Calculated properties

1. YMo2Ga2 [I4/mmm]: DFT (r2SCAN) yttrium 4d density of states at the Fermi energy per eV per yttrium atom 0.33, molybdenum 4d density of states at the Fermi energy per eV per molybdenum atom 0.40, gallium 4s density of states at the Fermi energy per eV per gallium atom 0.005, gallium 4p density of states at the Fermi energy per eV per gallium atom 0.11
2. Cu7Ag [C2/m]: DFT (r2SCAN) copper 3d density of states at the Fermi energy per eV per copper atom 0.095, silver 4d density of states at the Fermi energy per eV per silver atom 0.055
3. Ba3Cu2Ga2 [C2/m]: DFT (r2SCAN) barium 5d density of states at the Fermi energy per eV per barium atom 0.58, copper 3d density of states at the Fermi energy per eV per copper atom 0.081, gallium 4s density of states at the Fermi energy per eV per gallium atom 0.042, gallium 4p density of states at the Fermi energy per eV per gallium atom 0.89
4. PdRhO4 [P21/c]: DFT (r2SCAN) palladium 4d density of states at the Fermi energy per eV per palladium atom 0.063, rhodium 4d density of states at the Fermi energy per eV per rhodium atom 0.33, oxygen 2p density of states at the Fermi energy per eV per oxygen atom 0.093
5. Mg3NiPt2In3 [P-62m]: DFT (r2SCAN) nickel 3d density of states at the Fermi energy per eV per nickel atom 0.35, platinum 5d density of states at the Fermi energy per eV per platinum atom 0.16, indium 5s density of states at the Fermi energy per eV per indium atom 0.079, indium 5p density of states at the Fermi energy per eV per indium atom 0.41
6. Nb5Ru6Al [Immm]: DFT (r2SCAN) niobium 4d density of states at the Fermi energy per eV per niobium atom 0.92, ruthenium 4d density of states at the Fermi energy per eV per ruthenium atom 0.61, aluminum 3p density of states at the Fermi energy per eV per aluminum atom 0.17
7. Ca2MnPd3As4 [P-4m2]: DFT (r2SCAN) calcium 3d density of states at the Fermi energy per eV per calcium atom 0.16, manganese 3d density of states at the Fermi energy per eV per manganese atom 0.39, palladium 4d density of states at the Fermi energy per eV per palladium atom 0.35, arsenic 4s density of states at the Fermi energy per eV per arsenic atom 0.042, arsenic 4p density of states at the Fermi energy per eV per arsenic atom 0.42
8. PdAgSn2 [P-3m1]: DFT (r2SCAN) palladium 4d density of states at the Fermi energy per eV per palladium atom 0.17, silver 4d density of states at the Fermi energy per eV per silver atom 0.063, tin 5s density of states at the Fermi energy per eV per tin atom 0.076, tin 5p density of states at the Fermi energy per eV per tin atom 0.44